Simulation summary

| crystal | case | theory | remark | lowest principal static permittivity | middle principal static permittivity | highest principal static permittivity |
|---|---|---|---|---|---|---|
| oxygen-deficient Ca-doped rutile TiO2 (1 Ti-site Ca and 1 O vacancy in 8 f.u.) | lowest arrangement found, stress-free, space group Cm, the ideal rutile cell's axes a ≤ b, single domain at 0 K and fixed strain | LDA | the same calculation in r2SCAN+rVV10 missed its lab check; undoped rutile TiO2 comes out much too soft | 21.4 | 34.5 | 47.7 |
| rutile phase of TiO2 | (111) film at +2% biaxial strain, space group C2, the ideal rutile cell's axes a ≤ b, single domain at 0 K and fixed strain | r2SCAN+rVV10 with PBEsol's Born charges and ε∞ | this method missed its lab check; functionals give different space groups; undoped rutile TiO2 comes out much too soft | 155 | 191 | 690 |
| periodic (110) heterostructure of alternating B1-phase MgO and BeO layers | 4 and 2 cation planes in turn, stress-free, space group P21, pseudocubic axes a ≤ b, single domain at 0 K and fixed strain | PBEsol | not checked against measurements; r2SCAN+rVV10 misses the rise in permittivity seen in real (Be,Mg)O films | 7.46 | 12.2 | 12.4 |
| perovskite-type CaTiO3 in which tin replaces 3 of the titanium atoms in 8 formula units | one quasi-random cell, stress-free, space group P1, pseudocubic axes a ≤ b ≤ c, single domain at 0 K and fixed strain | r2SCAN+rVV10 with PBEsol's Born charges and ε∞ | this method missed its lab check; the cell is polar, so this may be a frozen ferroelectric's response; r2SCAN+rVV10 overestimates undoped CaTiO3's permittivity | 36.2 | 74.9 | 131 |
| perovskite-type SrTiO3 in which barium replaces 1 of the strontium atoms in 4 formula units | (110) film at +2% biaxial strain, space group Pm, pseudocubic axes a ≤ b, single domain at 0 K and fixed strain | PBEsol | the same calculation in r2SCAN+rVV10 missed its lab check; for one orientation of the dopants; the cell is polar, so this may be a frozen ferroelectric's response; omits the quantum motion that keeps real SrTiO3 non-polar | 41.2 | 99.2 | 123 |
| perovskite-type SrTiO3/BaTiO3 superlattice with (111) interfaces | 1 and 3 cation planes in turn, stress-free, space group R3m, pseudocubic axes a ≤ b ≤ c, single domain at 0 K and fixed strain | PBEsol | the same calculation in r2SCAN+rVV10 missed its lab check; functionals disagree over twofold along one direction; the cell is polar, so this may be a frozen ferroelectric's response; omits the quantum motion that keeps real SrTiO3 non-polar | 45.9 | 97.8 | 98.7 |
| rutile TiO2 with 1 Zr for Ti in 8 formula units | (110) film clamped to the lattice of MoO2, space group Cm, the ideal rutile cell's axes a ≤ b, single domain at 0 K and fixed strain | PBEsol | the same calculation in r2SCAN+rVV10 missed its lab check; for one orientation of the dopants; the cell is polar, so this may be a frozen ferroelectric's response; undoped rutile TiO2 comes out much too soft | 31.9 | 81.4 | 92.5 |
| oxygen-deficient Mg-doped rutile TiO2 (1 Ti-site Mg and 1 O vacancy in 8 f.u.) | lowest arrangement found, (101) film clamped to the lattice of RuO2, space group P1, the ideal rutile cell's axes, single domain at 0 K and fixed strain | LDA | the same calculation in r2SCAN+rVV10 missed its lab check; for one orientation of the dopants; undoped rutile TiO2 comes out much too soft | 52.0 | 61.5 | 76.0 |
| Ruddlesden-Popper-type Sr4Ti3O10 | (001) film at 0% biaxial strain, space group Cmce, the ideal Ruddlesden-Popper cell's axes a ≤ b, single domain at 0 K and fixed strain | PBEsol | the same calculation in r2SCAN+rVV10 missed its lab check | 39.9 | 650 | 810 |
| Ruddlesden-Popper-type Ba3Ti2O7 | (001) film at -2% biaxial strain, space group I4/mmm, the ideal Ruddlesden-Popper cell's axes a ≤ b, single domain at 0 K and fixed strain | r2SCAN+rVV10 with PBEsol's Born charges and ε∞ | this method missed its lab check | 34.9 | 286 | 296 |
| RP-phase Sr3Ti2O7 with 2 Zr_Ti per 2 f.u. | lowest arrangement found, stress-free, space group P21/m, the ideal Ruddlesden-Popper cell's axes a ≤ b, single domain at 0 K and fixed strain | r2SCAN+rVV10 with PBEsol's Born charges and ε∞ | this method missed its lab check; functionals disagree on whether it's polar; its symmetry isn't settled | 22.6 | 39.7 | 74.6 |
| anatase TiO2 with 1 Ca for Ti and 2 interstitial H in 8 formula units | lowest arrangement found, stress-free, space group P1, the ideal anatase cell's axes a ≤ b, single domain at 0 K and fixed strain | LDA | the same calculation in r2SCAN+rVV10 missed its lab check | 21.3 | 33.1 | 35.4 |
| a (110) superlattice of rutile TiO2 and ZrO2 | 3 and 1 cation planes in turn, stress-free, space group P1, the ideal rutile cell's axes a ≤ b, single domain at 0 K and fixed strain | LDA | the same calculation in r2SCAN+rVV10 missed its lab check; the rutile cell can't hold a distortion that may lower it; functionals give different space groups; the cell is polar, so this may be a frozen ferroelectric's response; undoped rutile TiO2 comes out much too soft | 54.6 | 124 | 294 |
| RP-phase Sr4Ti3O10 with 1 Zr_Ti per 2 f.u. | stress-free, space group C2/m, the ideal Ruddlesden-Popper cell's axes a ≤ b, single domain at 0 K and fixed strain | LDA | the same calculation in r2SCAN+rVV10 missed its lab check | 39.9 | 129 | 133 |
| Zr-substituted rutile TiO2 (1 Zr_Ti per 8-f.u. cell) | (110) film at +2% biaxial strain, space group Cm, the ideal rutile cell's axes a ≤ b, single domain at 0 K and fixed strain | r2SCAN+rVV10 with PBEsol's Born charges and ε∞ | this method missed its lab check; functionals disagree on how polar it is; for one orientation of the dopants; the cell is polar, so this may be a frozen ferroelectric's response; its symmetry isn't settled; undoped rutile TiO2 comes out much too soft | 109 | 1260 | 4030 |
| Ruddlesden-Popper-type Ba2TiO4 | (001) film at +2% biaxial strain, space group Cmcm, the ideal Ruddlesden-Popper cell's axes a ≤ b, single domain at 0 K and fixed strain | LDA | the same calculation in r2SCAN+rVV10 missed its lab check | 18.3 | 38.8 | 68.2 |